Computed values

- C28H28CdCl2N8 (P-1): r2SCAN+rVV10 ⟨V_Bader⟩(Cd) 15.4 Å³, ⟨V_Bader⟩(C) 10.2 Å³, ⟨V_Bader⟩(N) 12.9 Å³, ⟨V_Bader⟩(H) 6.3 Å³, ⟨V_Bader⟩(Cl) 33.8 Å³
- Sr₃MgI₆Br₂ (C2/m): r2SCAN+rVV10 ⟨V_Bader⟩(Sr) 20.3 Å³, ⟨V_Bader⟩(Mg) 6.7 Å³, ⟨V_Bader⟩(I) 54.0 Å³, ⟨V_Bader⟩(Br) 45.8 Å³
- YAgIn₂ (I4/mmm): r2SCAN meta-GGA ⟨V_Bader⟩(Y) 16.6 Å³, ⟨V_Bader⟩(Ag) 22.7 Å³, ⟨V_Bader⟩(In) 26.4 Å³
- TiNb2P (Cmcm): r2SCAN meta-GGA ⟨V_Bader⟩(Ti) 11.9 Å³, ⟨V_Bader⟩(Nb) 17.6 Å³, ⟨V_Bader⟩(P) 18.5 Å³
- C26H34N2O4 (P1): r2SCAN+rVV10 ⟨V_Bader⟩(C) 9.6 Å³, ⟨V_Bader⟩(H) 6.7 Å³, ⟨V_Bader⟩(O) 13.7 Å³, ⟨V_Bader⟩(N) 9.3 Å³
- SrGe(BO₃)₂ (R3̄): r2SCAN meta-GGA ⟨V_Bader⟩(Sr) 16.6 Å³, ⟨V_Bader⟩(Ge) 5.9 Å³, ⟨V_Bader⟩(B) 1.6 Å³, ⟨V_Bader⟩(O) 13.8 Å³
- Ni₈Ir (I4/mmm): r2SCAN meta-GGA ⟨V_Bader⟩(Ni) 10.5 Å³, ⟨V_Bader⟩(Ir) 15.7 Å³
- Mo2RuSi (Immm): r2SCAN meta-GGA ⟨V_Bader⟩(Mo) 13.7 Å³, ⟨V_Bader⟩(Ru) 16.1 Å³, ⟨V_Bader⟩(Si) 12.7 Å³
- Sc₅Ti₅Sn₆ (Amm2): r2SCAN meta-GGA ⟨V_Bader⟩(Sc) 14.0 Å³, ⟨V_Bader⟩(Ti) 14.1 Å³, ⟨V_Bader⟩(Sn) 32.8 Å³
- Sc₆CrRh₅ (Immm): r2SCAN meta-GGA ⟨V_Bader⟩(Sc) 10.4 Å³, ⟨V_Bader⟩(Cr) 18.5 Å³, ⟨V_Bader⟩(Rh) 24.4 Å³
- NiF₄ (C2/m): r2SCAN+U+rVV10 ⟨V_Bader⟩(Ni) 9.1 Å³, ⟨V_Bader⟩(F) 13.2 Å³
- La₂AgSn (Fm3̄m): r2SCAN meta-GGA ⟨V_Bader⟩(La) 25.6 Å³, ⟨V_Bader⟩(Ag) 29.4 Å³, ⟨V_Bader⟩(Sn) 38.0 Å³